Computed values

gas-phase dissociative ionization e⁻ + iPrNH2 → CH3CH(CH2)NH2⁺ (rearranged) + H + 2 e⁻, parent molecule: isopropylamine; r2SCAN-D4//ωB97X-D3(BJ); thermochemical threshold energy at 0 K: 8.93 eV